Calculated properties

1. orthorhombic InS: DFT (PBEsol) Hill-averaged shear modulus G<sub>H</sub> 20.04 GPa, VRH Young's modulus 50.09 GPa, Poisson's ratio from the Hill-averaged bulk and shear moduli 0.250, polycrystalline longitudinal sound velocity 3.372 km s⁻¹, transverse elastic wave velocity in the polycrystal 1.947 km s⁻¹
2. VLiNaKSe<sub>4</sub> (space group I-4): DFT-LDA calculated energy gap 0.79 eV
3. CuSiSO2 (space group Pmc21), at 4 GPa: r2SCAN+D3(BJ) N(E) within ~0.2 eV of E<sub>F</sub> 0.290 states/eV per atom, near-E<sub>F</sub> spin polarization -71.37 %
4. Cd3HgZn2Se6 (space group P1): r2SCAN meta-GGA heat of formation -0.70 eV/atom